Calculated properties

Within PBEsol, a B-on-Si substitution (B(Si)) in ordered Ge1.5Si1.5N4 [R3] (sublattice concentration 1/6) is found to have a substitution energy of 2.74 eV.
Within r2SCAN, a (001)-oriented LuAgSe2 surface [P2_12_12_1] (20.1 Å thick film) is found to have an E_surf of 0.53 J m⁻².
Within r2SCAN, K2BiAsSnS6 [P3] is found to have a directionally averaged hole effective mass (harmonic mean) of 0.854 m_e.
a (11-20)-oriented ordered In0.5Ga0.25Al0.25N surface [R3m] (5.0 Å thick film) was studied in SCAN, where its electron affinity χ equals 4.47 eV.